| compound | space group | method | result |
|---|---|---|---|
| Sr$_2$CaAg$_6$ | P6/mmm | r2SCAN meta-GGA | 4d-projected electron count per Ag site in the occupied bands 9.9; occupied Ag 4d band center relative to the Fermi level -4.92 eV |
| La$_2$GaAl | P2$_1$/m | r2SCAN meta-GGA | 5d-projected electron count per La site in the occupied bands 2.1; occupied La 5d band center relative to the Fermi level -1.26 eV; 4f-projected electron count per La site in the occupied bands 0.1; occupied La 4f band center relative to the Fermi level -0.87 eV; 4s-projected electron count per Ga site in the occupied bands 1.1; occupied Ga 4s band center relative to the Fermi level -5.94 eV |
| TiMn4Sn | F-43m | r2SCAN meta-GGA | 5p-projected electron count per Sn site in the occupied bands 3.3; occupied Sn 5p band center relative to the Fermi level -3.99 eV |
| La$_2$AgBi$_4$ | P$\bar{4}$m2 | r2SCAN+rVV10 | 5d-projected electron count per La site in the occupied bands 2.1; 4f-projected electron count per La site in the occupied bands 0.2; occupied La 4f band center relative to the Fermi level -1.10 eV; 4d-projected electron count per Ag site in the occupied bands 9.7; occupied Ag 4d band center relative to the Fermi level -5.08 eV; 6s-projected electron count per Bi site in the occupied bands 1.7 |
| Ag$_5$Au$_6$ | C2/m | r2SCAN meta-GGA | 4d-projected electron count per Ag site in the occupied bands 9.9; occupied Ag 4d band center relative to the Fermi level -4.54 eV; 5d-projected electron count per Au site in the occupied bands 9.8; occupied Au 5d band center relative to the Fermi level -4.10 eV |
| Ta$_2$NiTe$_6$ | C2/m | r2SCAN+rVV10 | 5p-projected electron count per Te site in the occupied bands 4.2; occupied Te 5p band center relative to the Fermi level -3.10 eV |
| C$_3$H$_5$ClN$_4$O$_4$ | P2$_1$/c | r2SCAN+rVV10 | 2p-projected electron count per N site in the occupied bands 2.8; centroid of the occupied N 2p PDOS (E$_{VBM}$ = 0) -5.45 eV; 3p-projected electron count per Cl site in the occupied bands 4.9; centroid of the occupied Cl 3p PDOS (E$_{VBM}$ = 0) -3.52 eV |
| Ba$_2$VSe$_4$ | P2$_1$/m | r2SCAN+rVV10 | 5p-projected electron count per Ba site in the occupied bands 6.0; centroid of the occupied Ba 5p PDOS (E$_{VBM}$ = 0) -13.49 eV; 3d-projected electron count per V site in the occupied bands 3.7; centroid of the occupied V 3d PDOS (E$_{VBM}$ = 0) -2.66 eV; 4p-projected electron count per Se site in the occupied bands 5.0; centroid of the occupied Se 4p PDOS (E$_{VBM}$ = 0) -2.84 eV |
| Tl-2212 (Tl$_2$Ba$_2$CaCu$_2$O$_8$) | - | r2SCAN+U | 6s-projected electron count per Tl site in the occupied bands 0.8; occupied Tl 6s band center relative to the Fermi level -6.43 eV; 6p-projected electron count per Tl site in the occupied bands 0.8; occupied Tl 6p band center relative to the Fermi level -3.85 eV; 5p-projected electron count per Ba site in the occupied bands 5.9; occupied Ba 5p band center relative to the Fermi level -11.44 eV |
| BiZr$_4$N$_2$S | P$\bar{6}$m2 | r2SCAN meta-GGA | 6s-projected electron count per Bi site in the occupied bands 1.6; occupied Bi 6s band center relative to the Fermi level -11.66 eV; 6p-projected electron count per Bi site in the occupied bands 3.4; occupied Bi 6p band center relative to the Fermi level -3.32 eV; 4d-projected electron count per Zr site in the occupied bands 2.8; occupied Zr 4d band center relative to the Fermi level -3.14 eV |
| Y$_3$Cu$_4$Ga$_4$ | Immm | r2SCAN meta-GGA | 4p-projected electron count per Ga site in the occupied bands 2.6; occupied Ga 4p band center relative to the Fermi level -2.16 eV |
| YNiCu2Ga4 | R-3m | r2SCAN meta-GGA | 4d-projected electron count per Y site in the occupied bands 2.1; occupied Y 4d band center relative to the Fermi level -2.21 eV; 3d-projected electron count per Ni site in the occupied bands 8.9; occupied Ni 3d band center relative to the Fermi level -2.04 eV; 3d-projected electron count per Cu site in the occupied bands 9.7; occupied Cu 3d band center relative to the Fermi level -3.73 eV |
| EuMn$_2$O$_5$ | Pbam | r2SCAN+U | 2p-projected electron count per O site in the occupied bands 4.9; occupied O 2p band center relative to the Fermi level -3.22 eV |
| La8PtAu2 | C2/m | r2SCAN meta-GGA | 5d-projected electron count per La site in the occupied bands 2.3; occupied La 5d band center relative to the Fermi level -1.39 eV; 4f-projected electron count per La site in the occupied bands 0.1; occupied La 4f band center relative to the Fermi level -1.33 eV; 5d-projected electron count per Pt site in the occupied bands 8.9; occupied Pt 5d band center relative to the Fermi level -3.43 eV |
| Mg$_6$ZnCoO$_8$ | P4/mmm | r2SCAN+U | 3d-projected electron count per Zn site in the occupied bands 9.9; centroid of the occupied Zn 3d PDOS (E$_{VBM}$ = 0) -4.90 eV; 3d-projected electron count per Co site in the occupied bands 7.2; centroid of the occupied Co 3d PDOS (E$_{VBM}$ = 0) -2.46 eV; 2p-projected electron count per O site in the occupied bands 5.5; centroid of the occupied O 2p PDOS (E$_{VBM}$ = 0) -2.89 eV |
| C12H6N2O4Pb | Pmn21 | r2SCAN+rVV10 | 6s-projected electron count per Pb site in the occupied bands 1.9; centroid of the occupied Pb 6s PDOS (E$_{VBM}$ = 0) -5.33 eV; 6p-projected electron count per Pb site in the occupied bands 0.9; centroid of the occupied Pb 6p PDOS (E$_{VBM}$ = 0) -3.20 eV; 2p-projected electron count per C site in the occupied bands 2.5; centroid of the occupied C 2p PDOS (E$_{VBM}$ = 0) -5.23 eV |
| Ra$_4$CaCl$_{10}$ | I4/m | r2SCAN+rVV10 | 3p-projected electron count per Cl site in the occupied bands 5.8; centroid of the occupied Cl 3p PDOS (E$_{VBM}$ = 0) -0.93 eV |
| FrAs$_4$O$_6$Br | P6/mmm | r2SCAN+rVV10 | 4p-projected electron count per Br site in the occupied bands 5.6; centroid of the occupied Br 4p PDOS (E$_{VBM}$ = 0) -1.15 eV |
| Li$_2$HgP$_4$O$_{12}$ | P2$_1$/c | r2SCAN meta-GGA | 5d-projected electron count per Hg site in the occupied bands 9.9; centroid of the occupied Hg 5d PDOS (E$_{VBM}$ = 0) -4.12 eV; 3p-projected electron count per P site in the occupied bands 1.1; centroid of the occupied P 3p PDOS (E$_{VBM}$ = 0) -5.70 eV; 2p-projected electron count per O site in the occupied bands 5.0; centroid of the occupied O 2p PDOS (E$_{VBM}$ = 0) -2.93 eV |
| Eu$_2$GeS$_4$ | P2$_1$/m | r2SCAN meta-GGA | 5d-projected electron count per Eu site in the occupied bands 1.3; 4f-projected electron count per Eu site in the occupied bands 7.0; centroid of the occupied Eu 4f PDOS (E$_{VBM}$ = 0) -0.21 eV; 4s-projected electron count per Ge site in the occupied bands 1.1; centroid of the occupied Ge 4s PDOS (E$_{VBM}$ = 0) -11.96 eV; 4p-projected electron count per Ge site in the occupied bands 2.2 |
| La3PdZn | C2/m | r2SCAN meta-GGA | 3d-projected electron count per Zn site in the occupied bands 9.9; occupied Zn 3d band center relative to the Fermi level -6.96 eV |
| K$_3$Zn$_4$F$_{12}$ | Im$\bar{3}$m | r2SCAN meta-GGA | 3p-projected electron count per K site in the occupied bands 6.0; occupied K 3p band center relative to the Fermi level -10.09 eV; 3d-projected electron count per Zn site in the occupied bands 9.9; occupied Zn 3d band center relative to the Fermi level -3.70 eV; 2p-projected electron count per F site in the occupied bands 5.8; occupied F 2p band center relative to the Fermi level -2.37 eV |
| C$_6$ON$_4$ | P2$_1$/c | r2SCAN+rVV10 | 2p-projected electron count per C site in the occupied bands 2.3; centroid of the occupied C 2p PDOS (E$_{VBM}$ = 0) -3.65 eV; 2p-projected electron count per O site in the occupied bands 4.2; centroid of the occupied O 2p PDOS (E$_{VBM}$ = 0) -3.18 eV; 2p-projected electron count per N site in the occupied bands 3.4; centroid of the occupied N 2p PDOS (E$_{VBM}$ = 0) -1.50 eV |
| Cs$_8$AmO$_6$ | R$\bar{3}$ | r2SCAN+rVV10 | 5p-projected electron count per Cs site in the occupied bands 5.9; centroid of the occupied Cs 5p PDOS (E$_{VBM}$ = 0) -9.79 eV; 6d-projected electron count per Am site in the occupied bands 1.5; centroid of the occupied Am 6d PDOS (E$_{VBM}$ = 0) -2.82 eV; 5f-projected electron count per Am site in the occupied bands 5.9; centroid of the occupied Am 5f PDOS (E$_{VBM}$ = 0) -1.33 eV |
| CsPaTeO$_6$ | Imma | r2SCAN meta-GGA | 5p-projected electron count per Cs site in the occupied bands 6.0; centroid of the occupied Cs 5p PDOS (E$_{VBM}$ = 0) -6.66 eV; 6d-projected electron count per Pa site in the occupied bands 1.6; centroid of the occupied Pa 6d PDOS (E$_{VBM}$ = 0) -3.15 eV; 5f-projected electron count per Pa site in the occupied bands 1.5; centroid of the occupied Pa 5f PDOS (E$_{VBM}$ = 0) -1.83 eV |
| Ba$_3$SrIn$_4$ | P4/mmm | r2SCAN meta-GGA | 5p-projected electron count per Ba site in the occupied bands 6.0; occupied Ba 5p band center relative to the Fermi level -14.18 eV; 5s-projected electron count per In site in the occupied bands 1.7; occupied In 5s band center relative to the Fermi level -5.05 eV; 5p-projected electron count per In site in the occupied bands 2.6; occupied In 5p band center relative to the Fermi level -1.14 eV |
| ScPdGa2 | Cmcm | r2SCAN meta-GGA | 4p-projected electron count per Ga site in the occupied bands 2.4; occupied Ga 4p band center relative to the Fermi level -3.15 eV |
| Mg3Fe2O5 | P-1 | r2SCAN+U | 3d-projected electron count per Fe site in the occupied bands 6.2; centroid of the occupied Fe 3d PDOS (E$_{VBM}$ = 0) -3.64 eV; 2p-projected electron count per O site in the occupied bands 5.4; centroid of the occupied O 2p PDOS (E$_{VBM}$ = 0) -4.22 eV |
| MnCo | Pmm2 | r2SCAN meta-GGA | 3d-projected electron count per Mn site in the occupied bands 5.7; occupied Mn 3d band center relative to the Fermi level -2.90 eV; 3d-projected electron count per Co site in the occupied bands 7.8; occupied Co 3d band center relative to the Fermi level -2.50 eV |
| TiTa$_5$ | Cmmm | r2SCAN meta-GGA | 3d-projected electron count per Ti site in the occupied bands 2.8; occupied Ti 3d band center relative to the Fermi level -1.25 eV; 5d-projected electron count per Ta site in the occupied bands 4.1; occupied Ta 5d band center relative to the Fermi level -1.69 eV |
| Y2Rh4IrB4 | Fmmm | r2SCAN meta-GGA | 2p-projected electron count per B site in the occupied bands 2.4; occupied B 2p band center relative to the Fermi level -4.62 eV |
| La$_2$Ag$_5$Zn$_5$ | Pmmm | r2SCAN meta-GGA | 5d-projected electron count per La site in the occupied bands 2.6; occupied La 5d band center relative to the Fermi level -2.00 eV; 4f-projected electron count per La site in the occupied bands 0.2; occupied La 4f band center relative to the Fermi level -1.75 eV; 4d-projected electron count per Ag site in the occupied bands 9.8; occupied Ag 4d band center relative to the Fermi level -5.08 eV |